Ag5Cu (P-3m1)
functional: EAM (force field)
C44: 28.27 GPa
Voigt-Reuss-Hill Poisson ratio ν_VRH: 0.363
vL (polycrystal): 3.886 km s⁻¹
shear sound speed (polycrystalline): 1.803 km s⁻¹
Debye temperature from elastic wave velocities: 237.9 K

Ag2HgSnS4 (I-42m)
functional: PET-MAD-S 1.6 (machine-learned potential)
C44: 16.25 GPa
Voigt-Reuss-Hill Poisson ratio ν_VRH: 0.400
vL (polycrystal): 3.507 km s⁻¹
shear sound speed (polycrystalline): 1.431 km s⁻¹
Debye temperature from elastic wave velocities: 165.4 K

Ta2W3Ru4 (P-3m1)
functional: MACE-MPA-0 (machine-learned potential)
C44: 38.45 GPa
Voigt-Reuss-Hill Poisson ratio ν_VRH: 0.435
vL (polycrystal): 4.337 km s⁻¹
shear sound speed (polycrystalline): 1.468 km s⁻¹
Debye temperature from elastic wave velocities: 199.4 K

PbSr2 (Fm-3m, No. 225)
functional: DFT (PBEsol)
C44: 12.66 GPa
Voigt-Reuss-Hill Poisson ratio ν_VRH: 0.246
vL (polycrystal): 3.008 km s⁻¹
shear sound speed (polycrystalline): 1.745 km s⁻¹
Debye temperature from elastic wave velocities: 165.3 K

Ni2B (P63/mmc, No. 194)
functional: PET-OMat-S (machine-learned potential)
C44: 72.33 GPa
Voigt-Reuss-Hill Poisson ratio ν_VRH: 0.378
vL (polycrystal): 5.900 km s⁻¹
shear sound speed (polycrystalline): 2.617 km s⁻¹
Debye temperature from elastic wave velocities: 417.9 K

CdAg2SnS4 (I-4)
functional: PET-OMat-S (machine-learned potential)
C44: 20.67 GPa
Voigt-Reuss-Hill Poisson ratio ν_VRH: 0.366
vL (polycrystal): 3.838 km s⁻¹
shear sound speed (polycrystalline): 1.767 km s⁻¹
Debye temperature from elastic wave velocities: 202.0 K

In2BP3 (I-4m2, No. 119)
functional: PET-OMAD-S (machine-learned potential)
C44: 40.96 GPa
Voigt-Reuss-Hill Poisson ratio ν_VRH: 0.309
empirical Vickers hardness estimate: 5.628 GPa
vL (polycrystal): 5.410 km s⁻¹
shear sound speed (polycrystalline): 2.844 km s⁻¹
Debye temperature from elastic wave velocities: 348.7 K

LaFrO2 (P63/mmc, No. 194)
functional: PET-MAD-S 1.6 (machine-learned potential)
C44: 17.54 GPa
Voigt-Reuss-Hill Poisson ratio ν_VRH: 0.319
vL (polycrystal): 3.962 km s⁻¹
shear sound speed (polycrystalline): 2.043 km s⁻¹
Debye temperature from elastic wave velocities: 242.6 K

AuInTe2 (I-42d)
functional: MACE-MPA-0 (machine-learned potential)
C44: 15.94 GPa
Voigt-Reuss-Hill Poisson ratio ν_VRH: 0.383
vL (polycrystal): 2.902 km s⁻¹
shear sound speed (polycrystalline): 1.265 km s⁻¹
Debye temperature from elastic wave velocities: 130.9 K

KInO2 (P63/mmc)
functional: MACE-MPA-0 (machine-learned potential)
C44: 30.09 GPa
Voigt-Reuss-Hill Poisson ratio ν_VRH: 0.277
vL (polycrystal): 5.183 km s⁻¹
shear sound speed (polycrystalline): 2.881 km s⁻¹
Debye temperature from elastic wave velocities: 385.9 K

Rb2SiH6 (Fm-3m)
functional: AM05
C44: 10.19 GPa
Voigt-Reuss-Hill Poisson ratio ν_VRH: 0.245
vL (polycrystal): 3.470 km s⁻¹
shear sound speed (polycrystalline): 2.018 km s⁻¹
Debye temperature from elastic wave velocities: 270.8 K

In2SnS (I-42d)
functional: DFT (r2SCAN)
C44: 24.84 GPa
Voigt-Reuss-Hill Poisson ratio ν_VRH: 0.321
vL (polycrystal): 3.641 km s⁻¹
shear sound speed (polycrystalline): 1.871 km s⁻¹
Debye temperature from elastic wave velocities: 198.4 K

AuZnV6 (Pm-3, No. 200)
functional: DFT (PBEsol)
C44: 57.06 GPa
max. atomic spin moment ms: 0.221 μB
Voigt-Reuss-Hill Poisson ratio ν_VRH: 0.333
vL (polycrystal): 5.812 km s⁻¹
shear sound speed (polycrystalline): 2.910 km s⁻¹
Debye temperature from elastic wave velocities: 408.3 K

NaGeSb (P3m1, No. 156)
functional: MACE-MPA-0 (machine-learned potential)
C44: 9.66 GPa
Voigt-Reuss-Hill Poisson ratio ν_VRH: 0.326
vL (polycrystal): 3.217 km s⁻¹
shear sound speed (polycrystalline): 1.635 km s⁻¹
Debye temperature from elastic wave velocities: 180.9 K

LiAu4 (I4/mmm, No. 139)
functional: PET-OMat-S (machine-learned potential)
C44: 22.95 GPa
Voigt-Reuss-Hill Poisson ratio ν_VRH: 0.410
vL (polycrystal): 2.672 km s⁻¹
shear sound speed (polycrystalline): 1.045 km s⁻¹
Debye temperature from elastic wave velocities: 137.4 K

Bi2SnZn (I-42d, No. 122)
functional: PET-OMat-S (machine-learned potential)
C44: 20.85 GPa
Voigt-Reuss-Hill Poisson ratio ν_VRH: 0.316
vL (polycrystal): 2.802 km s⁻¹
shear sound speed (polycrystalline): 1.453 km s⁻¹
Debye temperature from elastic wave velocities: 146.1 K